First-principles data

At the rVV10 level, a neutral Sn self-interstitial (Sn_i) in Se8 Sn2 Ta1 Ti1 in C2/m, #12 (24-atom cell, from the pure elements) shows an E_form of 0.72 eV.

At the DFT (PBEsol) level, 4H-Ge (10-11) in P63/mmc, #194 (7.6 Å film, hydrogen-capped) shows an E_vac − E_VBM of 4.56 eV.